Computed values

a-In-Ga-O (cation ratio In:Ga = 1:2), O atom (bonded to 1 In and 2 Ga; 3.02 Å from the defect) at interstitial H (charge -1; as H on metal; nearest metals Ga at 1.5 Å, Ga at 2.2 Å, Ga at 2.8 Å, Ga at 3.1 Å and Ga at 3.7 Å)
functional: LAK on r2SCAN geometries
remark: such values missed their lab check; a learned potential made the glass; usually not the lowest form at this charge; includes a lasting rearrangement of the glass
¹⁷O QCC (C_Q): 3.61 MHz

an interstitial N2 molecule in amorphous Ga2O3, charge 0, as an N2 molecule, with N bonded to no metal, and N bonded to no metal
functional: DFT (r2SCAN)
remark: a learned potential made the glass
d(N–N): 1.092 Å
wavenumber of the highest harmonic normal mode of the defect in a frozen host: 2414 cm^-1
mean Bader atomic charge Q_B of the specified N atoms: -0.02 e

Si1 Zr1 in Cmcm, no. 63, Si_Zr
functional: RPBE + dilute-defect thermodynamics
remark: not checked against measurements
E_f^eff (300 °C, stoichiometric): 2.88 eV
E_f^eff (300 °C, 0.2 at.% excess Si): 0.00 eV
E_f^eff (300 °C, 0.2 at.% excess Zr): 7.08 eV

Si-terminated HfSi(210) slab with SiH3Cl adsorbed (bulk axes b < c < a)
functional: r2SCAN+rVV10//rev-vdW-DF2
remark: the same calculation in rev-vdW-DF2 missed its lab check
E_ads (negative if bound): -1.66 eV
formation energy taking SiH4(g), HCl(g) and H2(g) as reference states: -2.45 eV